First-principles data

[r2SCAN meta-GGA] Hf3Pt4Bi2Sb2 [#121]: Pugh's ratio B/G = 2.46, longitudinal speed of sound = 3.83 km s⁻¹, S-wave velocity V_S = 1.97 km s⁻¹, average acoustic velocity = 2.21 km s⁻¹, Debye temperature = 229 K, minimal lattice thermal conductivity (k_min) = 0.52 W/m·K
[r²SCAN+rVV10] C20H22N4O6S2 [#2]: Pugh's ratio B/G = 3.30, longitudinal speed of sound = 3.73 km s⁻¹, S-wave velocity V_S = 1.73 km s⁻¹, average acoustic velocity = 1.95 km s⁻¹, Debye temperature = 272 K, minimal lattice thermal conductivity (k_min) = 0.87 W/m·K
[r2SCAN meta-GGA] Rh3InSnS2 [R-3m]: Pugh's ratio B/G = 1.97, longitudinal speed of sound = 4.95 km s⁻¹, S-wave velocity V_S = 2.72 km s⁻¹, average acoustic velocity = 3.03 km s⁻¹, Debye temperature = 346 K, minimal lattice thermal conductivity (k_min) = 0.85 W/m·K
[r2SCAN meta-GGA] Zr3RhCu2 [Cmmm] (remark: metallic, and in good metals electrons carry most of the heat): Pugh's ratio B/G = 3.95, longitudinal speed of sound = 4.83 km s⁻¹, S-wave velocity V_S = 2.10 km s⁻¹, average acoustic velocity = 2.37 km s⁻¹, Debye temperature = 273 K, minimal lattice thermal conductivity (k_min) = 0.75 W/m·K